Simulation summary

With r²SCAN, we obtain for CaPd4Al6 in P-6m2 an energy of formation of -0.75 eV/atom.